First-principles data

Calculations on a short-circuited Mo(110)/wurtzite Al0.67Sc0.33N(0001)/Mo(110) capacitor (8 cation planes thick, ordered alloy with zigzag chains of the rarer cation, bcc Mo strained to fit the film, single domain, with In in place of all the outermost cations at its top interface, polarized toward the top interface, at the interface that the polarization points away from) with r²SCAN+rVV10 (remark: not checked against measurements; an interface reacted) yield a distance from the film's outermost cations to the electrode's first plane of 2.55 Å, a buckling of the electrode's first plane of 0.28 Å, a Bader charge of the nearer half of the electrode of 3.29 e/nm², a mean Bader charge of the film's outermost N of -2.02 e and a greatest height of the film's N beyond its outermost cations of 0.86 Å.

With r²SCAN+rVV10, we obtain for a shorted capacitor of polar (Pca21) Hf0.5Zr0.5O2 (001) between Mo(110) electrodes (8 cation planes thick, ordered alloy, bcc Mo strained to fit the film, single domain, polarization counted from cubic fluorite, with In in place of all the outermost cations and 1/2 O removed for each outermost cation at its top interface, polarized toward the top interface, at the interface that the polarization points toward) (remark: not checked against measurements; an interface reacted) a distance from the film's outermost cations to the electrode's first plane of 2.53 Å, a buckling of the electrode's first plane of 0.25 Å, a Bader charge of the nearer half of the electrode of 3.19 e/nm², a mean Bader charge of the film's outermost O of -1.08 e and a greatest height of the film's O beyond its outermost cations of 1.34 Å.